DFT results

diamond-cubic Ge (space group Fd-3m), Mg on Ge's site, in the growth that favours it most; r²SCAN with HSE06 band edges (remark: further charges may be stable); formation energy with Fermi level at valence band top (charge 0) 2.10 eV; formation energy with Fermi level at valence band top (charge -1) 2.24 eV; formation energy with Fermi level at valence band top (charge -2) 2.56 eV
C8H12O4 (space group P-1), neutral H vacancy, site 2i at 0.29 0.82 0.54, H-rich; r²SCAN+rVV10; formation energy 1.83 eV
(011) Al3 La2 Rh1 Si2 Y1 surface (space group Amm2), terminated by a half layer of Al, with LaRhAl beneath; r2SCAN; work function 3.49 eV
Bi2 Br1 O4 Tb1 (space group P4/mmm), electron self-trapping; r2SCAN (remark: no self-trapped carrier was found); trapping energy 0.00 eV
LiCa2InGe2 (space group Pnma), (100) surface, ending in LiCa over CaIn; r2SCAN; tensile surface stress averaged over directions 0.7 N/m
Bi1 O7 Y3 (space group P-1), yttrium self-interstitial; HSE06; transition level above valence band (+3/+1) 1.59 eV; transition level below conduction band (+3/+1) 1.46 eV
rhombohedral lanthanum aluminate, neutral oxygen vacancy, O-rich growth conditions; r2SCAN; formation energy 6.71 eV
Ba2Y(CO3)2F3 (space group Pbcn), neutral Y vacancy, Y-rich; r2SCAN; unrelaxed formation energy 17.28 eV; change of net moment 1 μB
double perovskite Ba2ZnOsO6, neutral barium vacancy, Ba-rich growth conditions; r2SCAN; formation energy 7.11 eV
(0001) Ba3 Nb2 O9 Sr1 surface (space group P-3m1), terminated by a half layer of Sr, with BaO3 beneath; r2SCAN; surface energy 0.95 J/m2
(11-20) Ba2 La3 Si7 surface (space group P-62m), terminated by a half layer of La, with La beneath; r2SCAN; work function 2.38 eV
tetragonal dysprosium niobate, fluorine dopant on an oxygen site; r²SCAN with HSE06 band edges; zero phonon line (hole capture at charge 0) 4.12 eV; relaxation energy (hole capture at charge 0) 0.98 eV; mean phonon energy (hole capture at charge 0) 73 meV; classical barrier to nonradiative capture (hole capture at charge 0) 2.53 eV; emission peak if radiative (hole capture at charge 0) 3.14 eV; emission width at 300 K (hole capture at charge 0) 0.67 eV
Be1 Cd4 Se5 (space group I-4), cadmium vacancy; HSE06 (remark: further charges may be stable); transition level above valence band (+2/0) 0.45 eV; transition level below conduction band (+2/0) 1.52 eV; transition level above valence band (0/-2) 0.86 eV; transition level below conduction band (0/-2) 1.12 eV
(103) F2 Fe2 O1 Se2 Sr2 surface (space group I4/mmm), terminated by a half layer of FeO, with Se beneath; r2SCAN; mean surface energy 0.66 J/m²; mean tensile surface stress averaged over directions 0.3 N/m
(010) patronite vanadium tetrasulfide surface, S-terminated, with 2 S beneath; r²SCAN+rVV10; outer atoms move out from slab middle (S) 0.01 Å
vanadium pentoxide (space group P21/c); r²SCAN+rVV10; energy above hull 39 meV/atom; cohesive energy 5.91 eV/atom; density 3.54 g/cm³ [measured: V2O5 (Pmmn): cohesive energy = 5.56 eV per atom; V2O5 (shcherbinaite, Pmmn): density = 3.36 g/cm³ (synthetic)]
(11-1) barium pyrovanadate surface (space group C2/m), terminated by 2 O, with V beneath; r2SCAN; filled surface states above valence top 0.32 eV; tensile surface stress averaged over directions 1.8 N/m
(100) As1 Cl1 Cu2 O4 surface (space group P21/m), terminated by a half layer of Cu, with Cl beneath; r2SCAN; outer atoms move out from slab middle (Cu) -0.96 Å
B2 O5 Pb2 (space group P1), interstitial hydrogen, in the growth regime where the defect forms most readily; r²SCAN with HSE06 band edges; formation energy with Fermi level at valence band top (charge +1) -1.55 eV; formation energy with Fermi level at valence band top (charge -1) 4.17 eV
Cd3 Hg1 S4 (space group P-43m), sulfur vacancy; HSE06; transition level above valence band (+2/0) 1.17 eV; transition level below conduction band (+2/0) 0.50 eV
(10-10) O2 Sn3 Sr9 surface (space group P-3m1), terminated by a half layer of Sr, with SrSnO, 2 Sr and SrSn beneath; r2SCAN; tensile surface stress averaged over directions 0.6 N/m
bismuth oxyselenide (space group I4/mmm), oxygen vacancy, in the growth regime where the defect forms most readily; r²SCAN with HSE06 band edges (remark: further charges may be stable); formation energy with Fermi level at valence band top (charge +2) -1.16 eV; formation energy with Fermi level at valence band top (charge +1) -0.07 eV; formation energy with Fermi level at valence band top (charge 0) 1.03 eV
Bi4 F15 (space group R-3c); r2SCAN; magnetisation 0.024 T; spin polarisation at Fermi level 0.0 %
monoclinic hafnium oxide (space group P21/c), hydrogen–vacancy complex (H(i)–V(Hf)); PBE0 (remark: the host may rearrange around v_Hf–H_i(+1); the host may rearrange around v_Hf–H_i(0)); transition level above valence band (+1/0) 1.51 eV
rutile GeO2 (space group P42/mnm), Sb on Ge's site next to Sb on Ge's site; HSE06; binding energy (positive if they attract) (Sb_Ge(+1) + Sb_Ge(+1) → Sb_Ge–Sb_Ge(+2)) -0.41 eV
Pd1 Te4 V1 (space group Cm); r²SCAN+rVV10; layer net moment 1.1 μB per formula unit; layer thickness between outermost nuclei 3.72 Å; layer spacing in the crystal 6.19 Å; shortest contact between layers 3.66 Å
lithium hexathiohypodiphosphate (space group P-3m1), arsenic dopant on a sulfur site, lattice site 6i, frac. coords [0.23, 0.77, 0.24]; r²SCAN with HSE06 band edges; unpaired electrons (charge +3) 0.00; unpaired electrons (charge +2) 1; unpaired electrons (charge +1) 0.00; unpaired electrons (charge 0) 1; unpaired electrons (charge -1) 0.00
M'-type yttrium tantalate, tantalum self-interstitial; DD-RSH-CAM; transition level above valence band (+2/+1) 4.48 eV; transition level below conduction band (+2/+1) 2.45 eV; transition level above valence band (+1/0) 5.23 eV; transition level below conduction band (+1/0) 1.70 eV; transition level above valence band (0/-1) 5.51 eV; transition level below conduction band (0/-1) 1.42 eV
(0001) Al9 Ba1 Fe2 surface (space group P6/mmm), terminated by a half layer of Al, with BaFe2Al3 beneath; r2SCAN; surface energy 1.54 J/m2
As3 Ga2 In1 (space group Cc), cobalt dopant on a gallium site, crystallographic site 4a located at 0.5, 0.25, -0.0; r²SCAN+rVV10 with HSE06 band edges; unpaired electrons (charge 0) 2; unpaired electrons (charge -1) 3
chalcopyrite MgSiAs2 (space group I-42d), (101) surface, ending in half a plane of As over Mg, from the bulk band edges; HSE06; ionization potential 4.97 eV
zincblende boron arsenide, diffusion of interstitial carbon, q = -2; RPA+ on r²SCAN's orbitals (remark: r2SCAN's gap at that k-point is only 0.44 eV in one structure, and the RPA is unsure at small gaps; r2SCAN's own value at that k-point differs by 0.54 eV from that with the cell's usual sampling, so the defect's levels disperse or its state differs; this method missed its lab check); migration barrier (at least along [0 0 1]) 1.41 eV